Computed values

At the DFT-r2SCAN level, a Ga atom (neighbours O at 1.77, 1.77 and 1.80 Å; nearest metal In at 3.17 Å; 2.23 Å from the defect) at an O vacancy (charge +2; the missing O was bonded to 2 In, 1 Ga and 1 Zn; nearest metals Ga at 2.2 Å, In at 2.3 Å, In at 2.6 Å, Zn at 3.7 Å and Zn at 3.7 Å) in reduced-density amorphous InGaZnO<sub>4</sub> (ρ = 5.53 g cm⁻³) (remark: not checked against measurements; a learned potential made the glass; includes a lasting rearrangement of the glass; without the cell's charged background, about 0.2 eV higher per unit of positive charge; with the core hole its sign may differ) shows a ΔE<sub>B</sub>(Ga 1s, initial state) with respect to the pristine-film Ga average of 0.97 eV and a Ga 1s BE shift (initial state only, same atom, defective minus pristine) of 1.02 eV.